Calculated properties

| Formula | Functional | Remark | Result |
|---|---|---|---|
| rock-salt LaBi(100) contact to trigonal GeO2(10-11) | r²SCAN+rVV10 with HSE06 band edges | this method failed a lab check: a barrier's change between two metals on one substrate | n-type SBH 0.31 eV; p-type SBH 5.12 eV |
| film of orthorhombic PbZrO3(001) (distorted by relaxation) on cubic TiC(100) | r²SCAN+rVV10 | it rests on a soft mode; this method missed its lab check | static dielectric constant ε⊥ of the film perpendicular to its plane 90.5 |
| Ir2Si contact to Si(110), with Pt segregated at the interface | r²SCAN with HSE06 band edges | this method failed its lab check | n-type SBH 0.69 eV; p-type SBH 0.43 eV |
| film of FeB-type ZrGe(001) on D03 Fe3Al(111) | r²SCAN+rVV10 | - | interfacial work of separation 3.65 J/m^2; d_min (film–substrate) 2.43 Å; ΔΦ (ZrGe relative to Fe3Al) 0.14 eV |
| Ba0.5Ca0.5Zr0.25Sn0.75O3/PbTi0.5Zr0.5O3 heterojunction on a (001) PbTi0.5Zr0.5O3 substrate | a dielectric-dependent hybrid + spin-orbit coupling | - | valence band offset ΔEv (positive if lower in PbTi0.5Zr0.5O3) -1.565 eV; calculated energy gap of Ba0.5Ca0.5Zr0.25Sn0.75O3 5.193 eV; calculated energy gap of PbTi0.5Zr0.5O3 3.160 eV |
| Fd-3m Ca2Ta2O7(100) on Cmce Bi2TeO6(010) | r²SCAN+rVV10 | - | interfacial work of separation 1.56 J/m^2; d_min (film–substrate) 2.14 Å; interfacial dipole 0.96 eV |
| largely disordered PbTi on amorphous Al2O3 | r²SCAN | a learned potential made the glass | vacuum work function of the electrode cleaved from the insulator 3.795 eV; ideal work of separation with unrelaxed surfaces 1.148 J/m^2 |
| ML WSSe (S side down)/ZrSiSe | r²SCAN+rVV10 with HSE06 band edges | this method failed a lab check: a barrier's change between two contacts, against spectra | n-type SBH 0.942 eV; p-type SBH 0.988 eV |
| film of 1T'-MoTe2(001) on fluorite CaF2(111) | r²SCAN+rVV10 | this method failed a lab check: work of separation | interfacial work of separation 0.26 J/m^2 |
| SrHf0.25Zr0.75O3/Sr0.5Pb0.5Hf0.75Ti0.25O3 heterojunction on a (001) SrHf0.25Zr0.75O3 substrate | a dielectric-dependent hybrid + spin-orbit coupling | this method failed a lab check: barrier for electrons | conduction band offset ΔEc (positive if lower in SrHf0.25Zr0.75O3) -1.255 eV |
| chalcopyrite ZnSnSb2(100)/zinc-blende AlSb(100), fit 2 | r²SCAN+rVV10 | not checked against measurements | valence band offset ΔEv (positive if lower in AlSb) 0.50 eV; conduction band offset ΔEc (positive if lower in AlSb) -0.70 eV |
| Pnma CaSnO3(010) on Pm-3m SrTiO3(100) | r²SCAN+rVV10 | - | interfacial work of separation 2.99 J/m^2; closest approach of atoms across the junction 1.93 Å; interfacial dipole -1.87 eV |
| hexagonal GaN(11-20)/rhombohedral MnTiO3(01-12) | r²SCAN+rVV10 with HSE06 band edges | - | valence band offset ΔEv (positive if lower in MnTiO3) -0.17 eV; conduction band offset ΔEc (positive if lower in MnTiO3) -0.33 eV |
| GaSb0.0625As0.9375/AlSb0.125As0.875 heterojunction on a (001) GaAs substrate | HSE06 + spin-orbit coupling | - | conduction band offset ΔEc (positive if lower in GaSb0.0625As0.9375) 0.084 eV; valence band offset ΔEv (positive if lower in AlSb0.125As0.875) 0.406 eV; calculated energy gap of GaSb0.0625As0.9375 1.133 eV; calculated energy gap of AlSb0.125As0.875 1.624 eV |
| P4/mmm TiAl(001) on Pnna GeAsSe(001) | r²SCAN+rVV10 | this method failed a lab check: work of separation | interfacial work of separation 2.97 J/m^2 |
| RhRu–a-Al2O3 interface | r²SCAN | a learned potential made the glass | vacuum work function of the electrode cleaved from the insulator 4.655 eV; ideal work of separation with unrelaxed surfaces 1.411 J/m^2 |